Calculated properties

* beta-Si3N4, Va_N-H_i associate, charge -3, spin 1/2, on the N site with 3 Si at a mean 1.74 Å, about Cs symmetry, nucleus: N with 3 Si at 1.68 to 2.06 Å, 2.06 Å from the atom with the most spin: r2SCAN on HSE06 geometries quadrupolar coupling constant C_Q for nitrogen-14 -2.18 MHz, spin-up minus spin-down electron count in the atom's Voronoi cell 0.054 electrons
* oxygen vacancy in amorphous indium–gallium–zinc oxide (In:Ga:Zn atomic ratio 1:1:2), model 1 (162 atoms/cell): HSE06 (relaxed in HSE06) (remark: a learned potential made the glass; not checked against measurements; the RPA puts such levels lower in energy; corrected for the glass's own relaxation) CTL (+2/0) depth from the CBM, most stable site at each charge 0.13 eV
* gaseous disilazane: ωB97M-V//ωB97X-D3(BJ) cation relaxation energy (E_relaxed − E_neutral geometry) -0.47 eV
* HfO2 [Pca2_1], Si_Hf-Si_Hf associate, charge-state-specific ground-state geometry: r2SCAN (remark: its two charges lie on unlike sites or axes; not checked against measurements) (0/−2) transition level above the valence band 3.79 eV, rate of change with pressure of E_T − E_V for the (0/-2) level 58 meV/GPa, d[E_C − ε(0/-2)]/dP -46 meV/GPa
* 2 RuH2(PF3)4 (g) + 9 SiH2Cl2 (g) → Ru2Si3 (s) + 6 SiHCl3 (g) + 8 PF3 (g) + 8 H2 (g): optB88-vdW//rev-vdW-DF2 (remark: this method missed its lab check, putting depositions too far uphill) ΔE_el for the reaction 0.92 eV, ΔG at 200 °C with each gas at 1 bar -6.63 eV, ΔG at 300 °C with each gas at 1 bar -8.03 eV, ΔG at 400 °C with each gas at 1 bar -9.42 eV
* CO on Te's site in free-standing monolayer 2H-MoTe2: HSE06 (remark: the defect holds the carrier little better than the perfect sheet does; such values missed their lab check) (−1/−2) double acceptor level above the valence band 1.62 eV, (−1/−2) double acceptor level below the conduction band -0.05 eV, ε(-1/-2) vs. vacuum -3.60 eV
* aqueous cleavage of the Sn-O bond of Sn(CH3)(OH)2-OSn(OH)2CH3 (a cluster model of a tin-oxo resist) by HF2⁻, 3 added explicit waters, c(etchant) = 1 mol/L, via initial addition of the new group to the metal: B3LYP-D4/C-PCM (remark: this method missed its lab check; the metal has fewer neighbors than in many solids, so may react far more easily than its film; the metal may hold too few waters; ωB97M-V's barriers on metals are below measured ones; forms with a further bridge, which can be much lower, were left out) ΔG(lower → upper point) at T = 25 °C using the barrier-determining pair from ωB97M-V 26.0 kJ/mol
* diamond cubic Si [Fd-3m], vacancy of Si next to interstitial Li, charge +1, spin 1, about Cs symmetry, nucleus: Li with 3 Si at 2.45 to 2.54 Å, part of the defect, 2.45 Å from the atom with the most spin: r2SCAN on HSE06 geometries ⁷Li Fermi contact coupling A_iso 10.8 MHz, b(⁷Li) in A∥ = a + 2b -2.55 MHz, quadrupole coupling constant χ(⁷Li) -0.12 MHz, spin-up minus spin-down electron count in the atom's Voronoi cell 0.290 electrons
* the gas-phase reaction SiEt(NMe2)3 → SiH(NMe2)3 + C2H4: CCSD(T)//PBE0-D3(BJ) (remark: not checked against measurements) one-step activation enthalpy at 298 K 361.6 kJ/mol
* the gas-phase dissociative ionization e⁻ + FeH(CO) → FeH⁺ + CO + 2 e⁻: ωB97M-V//ωB97X-D3(BJ) (remark: not checked against measurements) 0 K thermochemical threshold energy 8.74 eV
* metal-ferroelectric-metal stack of (001)-oriented P4mm BaTiO3 and Pd(001) electrodes at zero bias, 17 cation planes thick, ending in TiO2, fcc Pd strained to fit the film, abrupt single-domain model: TASK on r2SCAN+rVV10 geometries (remark: not checked against measurements; carriers spilled into the film in r2SCAN+rVV10, so barriers and fields reflect a pinned band edge, not the interface) through-thickness electric field in the film (positive along P, negative against it) -2.4 MV/cm
* InGaZnO4 [P2/m], Sn_In-Va_Zn associate, Ga and Zn ordered in rows, charge 0, spin 1/2, on the In site with 6 O at a mean 2.19 Å, about C1 symmetry, nucleus: O with 1 Ga at 1.89 Å and 1 Zn at 1.99 Å, with the most spin: HSE06 (remark: this charge is never the stable one) ¹⁷O hyperfine coupling (A_xx + A_yy + A_zz)/3 -46.5 MHz, axial component of the ¹⁷O hyperfine tensor, (A∥ − A_iso)/2 -128 MHz, e²qQ/h for ¹⁷O -14.0 MHz, EFG asymmetry (V_xx − V_yy)/V_zz 0.40, spin-up minus spin-down electron count in the atom's Voronoi cell 0.862 electrons, local s-channel spin population (PAW-sphere projection) 0.012 electrons
* zinc-blende ZnS, Sn_Zn, total spin moment of 0 μB in the +2 charge state and 1 μB in the +1 charge state: r2SCAN mass-weighted structural difference ΔQ = (Σ m_i ΔR_i²)^½ between charge states +2 and +1 2.22 amu^½ Å, maximum ionic displacement between the +2 and +1 charge states 0.15 angstrom
* gas-phase reaction Ir(MeCp)(chd) + NH3 → Ir(NH2)(chd) + MeCpH, chd: 1,3-cyclohexadiene: PBE0-D3(BJ) (remark: not checked against measurements) reaction enthalpy at 298 K 191.2 kJ/mol, ΔS(298 K, 1 bar) for the reaction 45 J/(mol K)
* third transition state in the aqueous cleavage of the Si-Si bond of Si(SiH3)F2-SiH3 (a cluster model of silicon) by water, 3 further explicit waters, in pure water, associative path; at this point: 3 H transfers: ωB97M-V/SMD//B3LYP-D4 IAO-derived charge of the silicon center 1.62 e, charge of the departing Si atom in the intrinsic atomic orbital basis -0.13 e
* gas-phase reaction Ru(EtCp)Me(CO)2 + NH3 → Ru(EtCp)(NH2)(CO)2 + CH4: transition-state theory on CCSD(T)//PBE0-D3(BJ) (remark: not checked against measurements; the barrier from the reactants' complex may be much higher) base-10 logarithm of the per-molecule reaction rate in s⁻¹ at 200 °C and p(co-reactant) = 100 Pa -24.3, base-10 logarithm of the per-molecule reaction rate in s⁻¹ at 300 °C and p(co-reactant) = 100 Pa -19.6, base-10 logarithm of the per-molecule reaction rate in s⁻¹ at 400 °C and p(co-reactant) = 100 Pa -16.3
* (100)-oriented orthorhombic Hf0.5Zr0.5O2 on amorphous Al2O3, O atom (bonded to 3 Al at 1.76 to 2.01 Å; 1.3 Å into the amorphous Al2O3 from the interface) in a stack: HSE06 (remark: one small model of the interface; the alloy is an ordered stand-in) ground-state IAO charge of O -0.89 e
* amorphous indium gallium zinc oxide with an atomic ratio of In:Ga:Zn = 3:1:1, O atom (bonded to 3 In; 3.43 Å from the defect) at an O vacancy (charge 0; the missing O was bonded to 3 In and 1 Ga; nearest metals In at 1.7 Å, Ga at 1.7 Å, In at 2.6 Å, In at 2.8 Å and In at 3.5 Å): r2SCAN (remark: such values missed their lab check; a learned potential made the glass) C_Q(¹⁷O) 5.64 MHz, electric-field-gradient (EFG) asymmetry η 0.51
* Al3Sc [Pm-3m], Nb_Sc at the (111) SISF, R = 1/3[-1-12]: RPBE on r2SCAN geometries (remark: not checked against measurements; the reference site may not be converged) E_seg at the site nearest the fault plane, negative for binding 0.021 eV, minimum segregation energy among sites near the fault, negative if attractive -0.046 eV
* gas-phase ion-pair formation e⁻ + MoCp2(OMe)2 → MoCp2(OMe)⁺ + OCH3⁻ + e⁻: B2GP-PLYP-D3(BJ)//ωB97X-D3(BJ) (remark: not checked against measurements) 0 K thermochemical threshold energy 6.34 eV
* bare W(110), surface W atom (bonded to 10 W, and to Al of the adsorbate; level with the adsorbate-free surface's top heavy atom; W-W 2.69 to 3.19 Å, W-adsorbate Al 3.19 Å) beside the adsorbed product of the step AlMe3 → AlMe2* + Me*, coverage 0.88 per nm²: RPBE ΔSCF on r2SCAN+rVV10 geometries (remark: its lab check passed, but had no case like this; the product may have lower forms) W 4f7/2 BE (vs. E_F, one-point calibration to experiment) 31.24 eV, tungsten 4f7/2 core-electron binding energy shift (ΔCEBE) from the same level in the substrate -0.15 eV
* one Ir atom on free-standing pristine monolayer 1H-MoS2, at 6% biaxial tension, at the transition state for passing through: r2SCAN+rVV10 absolute out-of-plane displacement from the sheet mid-plane 0.64 angstrom, atoms-in-molecules (AIM) charge on Ir 0.05 e, Hirshfeld magnetic moment of Ir 0.10 μB, total spin moment of the cell 1 μB, minimum Ir–S distance 2.30 angstrom, minimum Ir–Mo distance 2.42 angstrom
* HfZrO4 [Pc], C_O-H_i associate, polar orthorhombic phase, Hf and Zr in alternate (001) planes, charge 0, spin 1/2, on the O site with 2 Hf and 1 Zr at a mean 2.11 Å, about C1 symmetry, nucleus: H with 1 C at 1.10 Å, 1 Zr at 2.43 Å and 2 Hf at 2.48 to 2.54 Å, part of the defect, 1.1 Å from the atom with the most spin: HSE06 (remark: this charge is never the stable one) isotropic ¹H HFCC a_iso -19.9 MHz, T(¹H) (A∥ = A_iso + 2T) -15.8 MHz, spin-up minus spin-down electron count in the atom's Voronoi cell 0.059 electrons, local s-channel spin population (PAW-sphere projection) -0.005 electrons, p contribution to the site's PAW-sphere spin magnetisation 0.005 electrons
* Ag [Fm-3m], free-standing 1.06 nm diameter [100] nanowire, 21 atoms per repeat: PBEsol + non-self-consistent spin-orbit coupling on rescaled r2SCAN geometries density of states at the Fermi level 0.302 states/(eV atom)
* (001)-oriented polar orthorhombic ZrO2 (space group Pca2_1) between short-circuited tungsten-terminated WN(0001) electrodes, film: 8 cation layers, single domain, electrodes: NiAs-type WN strained to film, interfaces: abrupt, polarization reference: cubic fluorite: LDA on r2SCAN+rVV10 geometries (remark: the same calculation in HSE06 missed its lab check; the electrode is strained by up to 6.8%) electron Schottky barrier height with polarization pointing away from the interface 1.65 eV, Φ_n (P pointing toward the interface) 1.62 eV, Schottky barrier for holes Φ_Bp (P away from the contact) 2.18 eV, E_F − E_V at the interface that the polarisation points towards 2.21 eV
* gas-phase ion-pair formation e⁻ + GaMe(NH2)2 → Ga(NH2)2⁺ + CH3⁻ + e⁻: CCSD(T)//ωB97X-D3(BJ) (remark: not checked against measurements) 0 K thermochemical threshold energy 9.99 eV
* a free-standing (001) film of 6 cation layers cut from polar orthorhombic (Pca21) ZrO2, polar axis c, at +3% biaxial strain, bare, faces named by its polarization as cut: r2SCAN on r2SCAN+rVV10 geometries (remark: not checked against measurements; the film left that phase as it relaxed, and what it became depends on the search) surface excess energy per unit area, averaged over both sides and referenced to the equally strained crystal 1.332 J/m2, energy with respect to strain-free monoclinic bulk (P21/c) 505.2 meV per cation, vacuum level offset ΔE_vac (positive polar face minus negative polar face) -0.01 eV
* CoAl [Pm-3m], freestanding [100]-oriented nanowire, 0.45 nm in diameter,, 4 atoms per unit cell, composition Al2Co2, T = 300 K, transport along the wire axis: PBEsol (remark: not checked against measurements) ballistic Landauer conductance at μ − E_F = -0.2 eV 3.17 G₀, ballistic Landauer conductance at μ − E_F = -0.1 eV 2.77 G₀, ballistic Landauer conductance at μ − E_F = +0.1 eV 2.97 G₀, ballistic Landauer conductance at μ − E_F = +0.2 eV 3.10 G₀
* Cu(H2O)4+ + C2F3O2- = Cu(C2F3O2)(H2O)3 + H2O (aqueous), ligand, in any protonation state: trifluoroacetate: DLPNO-CCSD(T)/CBS//B3LYP-D4 plus ωB97M-V/SMD solvation with no outer waters (remark: the same calculation in ωB97M-V/SMD missed its lab check; the method's mean absolute error on like measurements is 9.5 log units) log10 of the complex formation constant at 25 °C 1.4
* rutile cell of 8 TiO2 formula units in which tin replaces 1 of the titanium atoms, coherent (101) epitaxy on MoO2, film symmetry P1, in the basis of the undistorted rutile cell: PBEsol on r2SCAN+rVV10 geometries (remark: this method missed its lab check; for one orientation of the dopants) aa component of the electronic dielectric tensor 6.06, electronic dielectric constant ε_∞ along b 6.29, optical dielectric constant along the c axis 7.82
* P + P system (two neutral atoms in free space), lowest state found, E(AB) − E(A) − E(B): scalar-relativistic CCSD(T) (remark: not checked against measurements) potential energy of interaction with the atoms 0.125 Å apart 11340.2 eV, potential energy of interaction with the atoms 0.15 Å apart 8306.2 eV, potential energy of interaction with the atoms 0.2 Å apart 4822.5 eV, potential energy of interaction with the atoms 0.25 Å apart 3031.0 eV, potential energy of interaction with the atoms 0.3 Å apart 2043.2 eV, potential energy of interaction with the atoms 0.35 Å apart 1466.8 eV
* amorphous Si2N2O (1.7 NH2/nm², 3.4 OH/nm², 3.4 NH/nm²), Si2H6 adsorbed, slab cell with a surface area of 1.18 nm²: transition-state theory on r2SCAN+rVV10 (remark: not checked against measurements; one patch of a glass that a learned potential made; the slab has a lower form) Arrhenius E_a for molecular desorption at 250 °C 0.35 eV, log10 of the pre-exponential factor for molecular desorption in s⁻¹ at 250 °C 15.7, decadic logarithm of the molecular desorption rate constant in s⁻¹ at 150 °C 11.4, decadic logarithm of the molecular desorption rate constant in s⁻¹ at 250 °C 12.2, decadic logarithm of the molecular desorption rate constant in s⁻¹ at 350 °C 12.8, decadic logarithm of the molecular desorption rate constant in s⁻¹ at 450 °C 13.1